Ag substituting for Mn in Sc2MnTiO6 (space group R3) (1 in 4) was studied in DFT (r2SCAN), where its lattice constant a equals 5.260 Å, its length of lattice vector c equals 14.14 Å, its avg. dopant–NN distance (3 neighbors) equals 2.200 Å and its ΔV_atom/V_atom equals 0.567 %.
the orthorhombic MnPt2Zn8 (010) surface (space group Immm) (7.0 Å film) was studied in r²SCAN+rVV10 (remark: not the ground state), where its work function equals 4.43 eV.
Br substituting for S (next to 2 Th) in Cs2ThH2S4 (space group P-1) (1 in 16) was studied in DFT (PBEsol) (remark: doubtful), where its total spin magnetic moment of the cell equals 0.167 Bohr magnetons and its maximum local spin moment equals 0.025 Bohr magnetons.
Within DFT (r2SCAN), the (110) surface of NiSbTe (space group P213) (8.9 Å film) is found to have a calculated bandgap of 0.00 eV.
Within BLYP, Sn_{Bi} in hexagonal K4Na2AsBi (space group P-6m2) (1 in 4) (remark: doubtful: the moment doesn't fit the electron count, so bands are partly filled on this k-mesh) is found to have a total spin magnetic moment of the cell of 1.248 Bohr magnetons and a maximum local spin moment of 0.418 Bohr magnetons.
trigonal Zr3Pt2PdZn3 (space group P31m) was studied in DFT (PBEsol), where its N(E) within ~0.4 eV of EF equals 0.626 states/eV per atom.
Within hybrid DFT (HSE06), v_{Po}× in a sheet of RhPoBr (36-atom cell, from the pure elements) is found to have a defect formation energy of 3.13 eV.
Se_{Br} in monoclinic C2NH8Br (space group P21/m) (1 in 4) was studied in AM05, where its total spin magnetic moment of the cell equals 0.999 Bohr magnetons and its maximum local spin moment equals 0.502 Bohr magnetons.
Within PET-OMat-S (machine-learned potential), a neutral V vacancy (next to 3 C and 3 N) in Nb2VCN2 (space group P3m1) (48-atom cell, from the pure elements) is found to have a defect formation energy of 3.56 eV.
Within DFT (PBEsol), B_{i}× in tetragonal LaY2InO (space group P4/mmm) (30-atom cell, from the pure elements) is found to have a defect formation energy of 0.77 eV.
Within optB88-vdW, the Heusler ScPd2Sn (110) surface (4.6 Å film) (remark: doubtful: it includes the strain energy of another functional's geometry) is found to have a specific surface energy of 1.19 J/m2.
Within MACE-MPA-0 (machine-learned potential), monoclinic Ag4CuAl3 (space group P2/m) (remark: without LO-TO splitting) is found to have a top zone-centre optical mode of 254 cm-1.
Within DFT (r2SCAN), monoclinic ordered PtSe1.5Te0.5 (space group P2/m) is found to have a N(E) within ~0.4 eV of EF of 0.261 states/eV per atom.
hexagonal Ca2Pd (space group P-62m) was studied in DFT (PBEsol), where its calculated bandgap equals 0.00 eV.
Within WC, Ga3Al2BAs6 (space group C2) is found to have a calculated largest Eg near the Fermi energy of 0.976 eV and a calculated HOMO-LUMO energy gap ΔEHL of 0.976 eV.
the tetragonal Y2PtAg (110) surface (space group P4/mmm) (9.9 Å film) was studied in hybrid DFT (HSE06), where its work function equals 3.13 eV.
The (010) surface of La3Pd3Ge (space group Imm2) (8.6 Å film) was studied in DFT (r2SCAN), where its calculated bandgap equals 0.00 eV.
Within vdW-DF3-opt1, the (110) surface of YScIrZn (space group F-43m) (7.1 Å film) is found to have a calculated bandgap of 0.00 eV.
Within r²SCAN+rVV10, Ni substituting for Co in Nb2Cr3Co (space group R-3m) (1 in 4) is found to have a N(E) within ~0.4 eV of EF of 1.253 states/eV per atom.
Within r²SCAN+rVV10, Sn_{Cr} in L12 CrPt3 (space group Pm-3m) (1 in 8) is found to have a N(E) within ~0.4 eV of EF of 1.036 states/eV per atom, an electron spin polarization in an energy window around EF of 48.75 % and a maximum local spin moment of 3.207 Bohr magnetons.
V_{Sr}× (12-fold site) in cubic Sr4Zn (space group Pm-3m) (35-atom cell, Sr-rich) was studied in DFT (PBEsol), where its defect formation energy equals 0.71 eV.
Within vdW-DF3-opt1, Ga_{Cd} in tetragonal Cu2CdGeTe4 (space group I-42m) (1 in 5) (remark: doubtful: it includes the strain energy of another functional's geometry) is found to have a substitutional energy of 0.18 eV.
Within rev-vdW-DF2, tetragonal PtPb2 (space group I4/mcm) is found to have a N(E) within ~0.2 eV of EF of 0.513 states/eV per atom.
Within DFT (PBEsol), rhombohedral Pd3AuBi2Sb6 (space group R-3) is found to have a formation energy from the elements of -0.26 eV/atom.